compound & case & theory & remark & result \\
\hline
a free-standing (0001) film of 3 cation layers cut from wurtzite (P63mc) GaN & 2×2 cell, with 3 × (OH⁻ added on the positive face and H⁺ added on the negative face) per 35 Å² cell & r²SCAN+rVV10 & not checked against measurements; sensitive to the arrangement of H; the k-mesh can miss a band edge & ionisation energy of the positively polarised face 6.87 eV; ionization energy of the negative polar surface 4.45 eV; E$_{ea}$ (positively polarised face) 4.43 eV; χ (P⁻ surface) 2.01 eV; calculated energy gap (counting any surface states) 2.44 eV \\
gas-phase dissociation Si(NEtMe)(OMe)3 → Si(NEtMe)(OMe)2 + OCH3 & - & B2GP-PLYP-D3(BJ)//ωB97X-D3(BJ) & not checked against measurements & bond cleavage energy at 0 K 5.25 eV \\
the gas-phase ligand exchange TaF5 + SiH2Cl2 → TaHF4 + SiHCl2F & - & ωB97X-D3(BJ) & - & Ta–F bond distance (reacting bond, first reactant) 1.85 Å; Mayer bond order (MBO) of the reactive Ta–F bond in the first reactant 1.07; Hirshfeld stockholder charge of the first reactant's tantalum atom 1.04 e; length of the reacting Si–H bond in the second reactant 1.47 Å; Mayer bond index for the Si-H bond that reacts in the second reactant 0.94; Hirshfeld partial charge on the Si atom of the second reactant 0.35 e \\
AlHI(a) → AlH(a) + I(a) on NiAl(110)-Al/Ni & - & rev-vdW-DF2 & - & stretched Al-I bond length in the TS geometry (bond breaking) 2.85 Å; imaginary frequency of the transition state (magnitude, rigid slab) 14 cm-1; net adsorbate charge at the transition state from Bader analysis 0.38 e; zero-point energy correction to the forward activation energy -0.01 eV \\
methylated a-SiO$_{2}$ slab modeling SiOCH, bearing 2.8 Si-CH$_{3}$ groups and 1.4 OH groups per nm² & tetrakis(dimethylamido)hafnium adsorbed, simulation cell cross-section 1.45 nm² & HSE06-D3(BJ)//r²SCAN+rVV10 & not checked against measurements; one patch of a glass that a learned potential made; the slab may have a lower form & adsorption energy of the intact molecule, negative when bound -1.23 eV \\
beta-gallium(III) oxide & point defect $\mathrm{H_{i}}$, [defect] = 1×10²⁰ cm⁻³, q = +1, ignoring scattering from mobile carriers & HSE06 (partly with r²SCAN force constants) + T-matrix and Boltzmann transport & the same calculation in r2SCAN missed its lab check on dopants that give free carriers; the defect's scattering is probably a little low & average phonon-defect scattering rate at 1.5 THz 0.33 ns⁻¹; average phonon-defect scattering rate at 2 THz 1.4 ns⁻¹; average phonon-defect scattering rate at 3 THz 6.0 ns⁻¹; average phonon-defect scattering rate at 4 THz 38 ns⁻¹; average phonon-defect scattering rate at 6 THz 44 ns⁻¹ \\
gas-phase reaction Cu(allyl) → Cu + allyl & - & a collision-limit estimate on PBE0-D3(BJ) & not checked against measurements & log10 of an upper bound on the high-pressure rate constant in s⁻¹ at 200 °C -2.5; log10 of an upper bound on the high-pressure rate constant in s⁻¹ at 300 °C 0.7; log10 of an upper bound on the high-pressure rate constant in s⁻¹ at 400 °C 2.9 \\
binding of neutral C$_{2}$H$_{4}$O$_{3}$ to [TaO(OH)$_{3}$(H$_{2}$O)$_{2}$] in water yielding [Ta(C$_{2}$H$_{2}$O$_{3}$)(OH)$_{3}$(H$_{2}$O)] and 2 H$_{2}$O & ligand, in any protonation state: glycolate & PBE0-D3(BJ)/SMD//B3LYP-D4 with no outer waters & not checked against measurements, and ωB97M-V/SMD's mean absolute error on binding constants is 8.1 log units & logarithmic equilibrium constant log K at 25 °C 10.5 \\
a-In–Ga–Zn–O with cation ratio In:Ga:Zn = 2:1:2 & O atom (neighbours Zn at 1.97 Å (which has 4 O), In at 2.13 Å (5 O), In at 2.20 Å (4 O), In at 2.25 Å (6 O); 3.09 Å from the defect) at an O vacancy holding one H (charge 0; as H on metal; the missing O was bonded to 2 In and 1 Zn; nearest metals Zn at 1.8 Å, In at 2.1 Å, In at 2.4 Å, Zn at 2.9 Å and Ga at 3.6 Å) & HSE06 on r²SCAN geometries & not checked against measurements; a learned potential made the glass; this form is never the stable one in HSE06 & ¹⁷O isotropic hfcc -80.0 MHz; principal ¹⁷O HFCC (smallest in magnitude) -59.0 MHz; intermediate-magnitude principal value of the ¹⁷O hyperfine tensor -60.0 MHz; largest-magnitude principal value of the ¹⁷O hyperfine tensor -121 MHz \\
hydrogenated amorphous silicon nitride (SiN:H) with 20% H (modelled as Si44N62H26) & reaction Si-H + HF → Si-F + H2 of one molecule with one Si-H bond, at one 1.48 Å bond picked for a low transition state, with the attacked Si bonded to H at 1.48, N at 1.71, N at 1.76 and N at 1.79 Å, and the leaving H to 1 Si, at the transition state & r²SCAN+rVV10 & the glass is a bond-switching model; other bonds change too; the highest of 2 saddles; a higher saddle may lie on the way & partial charge of the attacked silicon from Bader analysis 2.96 e; Bader charge on the leaving H atom -0.29 e; Bader charge q of the F from the incoming molecule -0.76 e; partial charge (Bader) on the transferred H 0.28 e \\
underdense amorphous InGaZnO$_{4}$ of density 5.53 g/cm³ & O atom (bonded to 1 In, 1 Ga and 1 Zn; 3.98 Å from the defect) at interstitial H (charge +1; as a hydroxyl; nearest metals In at 2.7 Å, In at 2.7 Å, Ga at 2.9 Å, In at 3.6 Å and Ga at 4.0 Å) & r²SCAN & such values missed their lab check; a learned potential made the glass & ¹⁷O quadrupole coupling constant (C_Q) 3.86 MHz; EFG tensor asymmetry 0.62 \\
amorphous In-Zn mixed oxide with a molar In-to-Zn ratio of 1:5 & Zn atom (neighbours O at 1.92, 1.99 and 2.06 Å; nearest metal Zn at 2.99 Å; 1.9 Å from the defect) at an O vacancy (charge +1; the missing O was bonded to 4 Zn; nearest metals Zn at 1.8 Å, Zn at 1.9 Å, Zn at 2.0 Å, Zn at 2.5 Å and Zn at 3.2 Å) & LAK on r²SCAN geometries & not checked against measurements; a learned potential made the glass; the isotropic part lacks core polarization; this form is never the stable one in HSE06 & isotropic part of the ⁶⁷Zn hyperfine interaction 110 MHz; smallest-magnitude ⁶⁷Zn A-tensor principal component 101 MHz; principal ⁶⁷Zn HFCC (middle in magnitude) 104 MHz; ⁶⁷Zn HFC tensor principal value of greatest magnitude 126 MHz \\
a-Si$_{3}$N$_{4}$ with 4.3 NH$_{2}$/nm² and 4.3 NH/nm² & reaction [C5H7O2]* + MoCp2H2 → H* + [C5H7O2]MoH(C5H5)2 (MoCp2H2 = bis(cyclopentadienyl)dihydridomolybdenum) at a full inhibitor layer of acetylacetone (enol) (bound by Hacac + NH2* → C5H7O2* + NH3; 3.4 per nm²), less one molecule per cell,, simulation cell cross-section 1.16 nm² & rev-vdW-DF2//r²SCAN+rVV10 & not checked against measurements; its edge-sharing tetrahedra may be unusually reactive; one patch of a glass that a learned potential made; the separated products may be too high; the slab has a lower form & overall energy change of reaction from isolated reactants to isolated products 1.35 eV \\
reaction HfCl$_{2}$Br$_{2}$(g) → HfCl$_{2}$Br(g) + Br(g) & - & ωB97M-V//ωB97X-D3(BJ) & not checked against measurements & bond cleavage energy at 0 K 4.44 eV \\
initially bare monoclinic HfO2(-111), after replacing 3.1 O per nm² by 2 Cl each & 1.31 nm² cell & RPBE//r²SCAN+rVV10 & - & ΔE$_{vac}$ vs. the unmodified surface (referenced to the potential deep in the slab) 1.16 eV \\
SiH(NMe2)3 adsorbed on a free sheet of graphene & associative (non-dissociative) adsorption at 0.77 nm⁻² & r²SCAN+rVV10 & - & closest nonbonded contact between adsorbate H and surface C 2.79 Å \\